monoclinic Cd3AsBrCl2 (space group #6)
functional: r²SCAN+rVV10
energy above the convex hull: 68 meV/atom
atomisation energy per atom: 2.42 eV per atom
mass density: 4.45 g/cc

tetragonal Na2NbF6 (space group #136)
functional: DFT (r2SCAN)
average Bader charge of Na: 0.91 e
average Bader charge of Nb: 2.72 e
average Bader charge of F: -0.76 e

tetragonal ScZr2Ag (space group #99)
functional: DFT (r2SCAN)
Drude plasma frequency: 2.91 eV
√⟨v_F²⟩: 3.17 ×10⁵ m/s
ρ·λ: 19.3 ×10⁻¹⁶ Ω m²
minimum plasma energy ħω_p: 2.62 eV
max. plasma freq.: 3.05 eV
figure of merit ρλ along the optimal transport axis: 17.2 ×10⁻¹⁶ Ω m²

Zr2Ni3Zn (space group P63/mmc)
functional: DFT (r2SCAN)
ε2^inter(3 eV): 14
ε2^inter(5 eV): 6.4

tetragonal Pt2FeAl (space group #123)
functional: DFT (r2SCAN)
magnitude of the Pt spin magnetic moment with spin-orbit coupling: 0.21 μ_B
magnitude of the Fe spin magnetic moment with spin-orbit coupling: 3.31 μ_B

monoclinic Ca2LaPaN4 (space group #10)
functional: r²SCAN shifted to the HSE06 gap
refractive index at 589 nm normal to the bc plane: 2.64
index of refraction for b-polarized light (589 nm): 2.86
refractive index along the c axis at 589 nm: 2.87

rhombohedral Na2ScInI6 (space group #146)
functional: r²SCAN+rVV10
average Bader volume per Na atom: 10.1 Å3
average Bader volume per Sc atom: 11.6 Å3
average Bader volume per In atom: 31.4 Å3
average Bader volume per I atom: 52.3 Å3

tetragonal Rb3NiF7 (space group #127)
functional: r²SCAN+U
bulk modulus divided by modulus of rigidity: 2.33
longitudinal speed of sound: 3.48 km s⁻¹
S-wave velocity VS: 1.82 km s⁻¹
Debye-averaged speed of sound: 2.03 km s⁻¹
ΘD: 237 K
minimum lattice thermal conductivity: 0.61 W/(m·K)

monoclinic K2BaHg2Se4 (space group #12)
functional: r²SCAN+rVV10 shifted to the HSE06 gap
n(589 nm) at 30° from the a axis: 2.54
refractive index (589 nm, 50° from c): 2.95
index of refraction for b-polarized light (589 nm): 3.03

tetragonal TiVN2 (space group #123)
functional: DFT (r2SCAN)
electric field gradient Vzz at Ti: 0.56 ×10²¹ V/m²
quadrupole asymmetry parameter for titanium: 0.44
magnitude of CQ(Ti): 3.33 MHz
maximum titanium nuclear quadrupole resonance (NQR) frequency: 0.699 MHz
electric field gradient Vzz at V: 0.67 ×10²¹ V/m²
quadrupole asymmetry parameter for vanadium: 0.99

triclinic TbCoSn2 (space group #2)
functional: DFT (r2SCAN)
volume per atom: 22.1 Å³ per atom

Fe5CoSi2 (space group P-4m2)
functional: DFT (r2SCAN)
total magnetic moment per atom: 1.53 Bohr magnetons per atom

tetragonal Nb2Co2Zn (space group #127)
functional: DFT (r2SCAN)
ε′(633 nm): 11
absorptive part ε2 of the complex permittivity for 633 nm light: 31

orthorhombic LaNi4Pd (space group #65)
functional: DFT (r2SCAN)
abs. cross section per particle volume (small sphere in water, 400–700 nm): 15 μm²/μm³
abs. cross section per particle volume (small sphere in water, 700–1350 nm): 4.3 μm²/μm³

tetragonal Zr3S (space group #82)
functional: DFT (r2SCAN)
volume per atom: 19.5 Å³ per atom

tetragonal Tl2TiCl5F (space group #107)
functional: r²SCAN+rVV10
average Bader charge of Tl: 0.81 e
average Bader charge of Ti: 2.19 e
average Bader charge of Cl: -0.63 e
average Bader charge of F: -0.67 e